According to r²SCANh, P substituting for Se (site 2 of 3) in Hf2ZrSe6 [P-3m1] (4.17% P) has a calculated largest energy gap near the Fermi level of 0.474 eV and a calculated E_LUMO − E_HOMO of 0.000 eV.
According to PBEsol, a carbon atom occupying a nitrogen lattice site in TiHfBN [R3m] (doped with 14.3% carbon) has an a-axis lattice constant of 3.161 angstrom, a unit cell dimension c of 15.84 angstrom, an average distance from the dopant site to its 6 nearest neighbors of 2.226 angstrom and a lattice volume change on a per-atom basis of 0.444 %.
At the PET-OMat-S+D3(BJ) (machine-learned potential) level, an arsenic atom occupying a selenium lattice site in Ga₄SeS₃ [P3m1] (-2.4% biaxial strain in the (0001) plane, 1/4 doping) shows an energy of substitution of 1.56 eV.
At the LDA+U level, ZnCdO₂ (zinc cadmium oxide) [P4/mmm] shows a D(E) averaged from about 0.2 eV below to about 0.2 eV above EF of 0.117 states/eV per atom.
At the r2SCAN level, Al₂GaSb₂As (100) [Imm2] (8.6 Å thick film) shows a mean nearest-neighbor separation of 2.515 angstrom, a separation of the film's two opposite outermost atomic planes of 7.063 angstrom and a closest atom–atom distance of 2.420 angstrom.
According to r2SCAN, the (010) facet of PtNiSi₂ (platinum nickel silicide) [Pmc2₁] (11.7 Å thick film) has a D(E) averaged from about 0.2 eV below to about 0.2 eV above EF of 0.477 states/eV per atom.
According to PBEsol, polar orthorhombic ZrO₂ (100) (13.3 Å thick film) (remark: doubtful: it includes the strain energy of another functional's geometry) has a specific surface energy of 1.45 J/m^2. Measurements on ZrO2 (monoclinic, P21/c) find a mean surface energy of 3.4 J/m² (surface enthalpy, anhydrous surface, averaged over facets, calorimetry on nanoparticles).
At the PBE level, Tl₆TaNbSe₈ (thallium tantalum niobium selenide) [P4̄3m] shows a calculated band gap Eg of 2.14 eV.
At the r2SCAN level, Cl substituting for Te (next to 2 Hf and 1 Sn) in HfSnTe4 [Imma] (6.25% Cl) (remark: doubtful: the k-mesh, or the interpolation on it, may be too coarse) shows a D(E) averaged from about 0.4 eV below to about 0.4 eV above EF of 0.350 states/eV per atom.
At the PET-OMAD-S (machine-learned potential) level, SnSiGe₄N₈ [Pm] shows an incompressibility of 136 GPa.
According to PBEsol, InGaO₃ (indium gallium oxide) [R32] has an a-axis lattice constant of 5.272 angstrom, a unit cell dimension c of 13.89 angstrom, a mass per unit volume of 6.931 g/cm³, a mean nearest-neighbor separation of 2.028 angstrom and a mean nearest-neighbour (NN) distance of indium for a coordination number of 6 of 2.176 angstrom.
According to SevenNet-0 (machine-learned potential), a carbon atom occupying a nitrogen lattice site (site 10 of 16) in Si₅Ge₇N₁₆ [P1] (1 of 16 replaced) has an energy of substitution of 2.77 eV.
According to HSE06@PBE, SnZn₂GeN₄ [Pc] has a calculated band gap Eg of 2.18 eV.
At the PBEsol level, neutral gallium on the aluminum site (site 2 of 2) in In₂GaAl₂As₅ (indium gallium aluminum arsenide) [Cm] (periodic cell with 30 atoms) shows a mean radial displacement of the defect's first coordination shell (positive outward) of -0.001 angstrom and a maximum host-atom displacement of 0.004 angstrom.
According to MACE-MPA-0 (machine-learned potential), the (110) facet of RhPt intermetallic [P4/mmm] (9.6 Å thick film) has a specific surface energy of 2.12 J/m^2.
At the LDA level, neutral cobalt on the silicon site in fluorite-type CoSi₂ (24-atom cell, Si-rich growth conditions) shows an E_f of 2.94 eV.
At the PBE level, NiAl₃ intermetallic [R3̄m] shows a calculated band gap Eg of 0.00 eV. When NiAl3 (Pnma) is measured, the band gap is 0 eV (metallic, no gap).
At the r²SCAN+D3(BJ)-ATM level, the (110) facet of ScAlN₂ (scandium aluminum nitride) [P4/mmm] (10.7 Å thick film) shows a specific surface energy of 1.32 J/m^2.
According to r2SCAN, CdMg4SeTe4 [R-3m] has an a-axis lattice constant of 4.164 angstrom and a unit cell dimension c of 51.04 angstrom.
According to rev-vdW-DF2, BN [P-6m2] (remark: doubtful) has a directional harmonic mean hole mass ⟨1/mh*⟩⁻¹ of 0.926 m_0.
At the MACE-MPA-0 (machine-learned potential) level, ZnSiN₂ [R3m] shows a shear modulus (VRH average) of 86.75 GPa, a Hill-averaged Young's modulus of 221.0 GPa, an elastic stiffness constant C11 of 294.4 GPa, an elastic stiffness constant C12 of 105.5 GPa, an elastic stiffness constant C13 of 75.36 GPa and an elastic stiffness constant C33 of 367.9 GPa.
At the LDA level, RhCo intermetallic [Pmmn] shows an incompressibility of 270 GPa.
According to PBE+D3, B2 MgAu (110) (18.4 Å thick film) has a D(E) averaged from about 0.2 eV below to about 0.2 eV above EF of 0.310 states/eV per atom.
According to PBEsol, K2TaNbO6 [Fm-3m] has a calculated band gap Eg of 1.73 eV. In the lab, KTa0.5Nb0.5O3 (alloy) shows a band gap of 3.6 eV.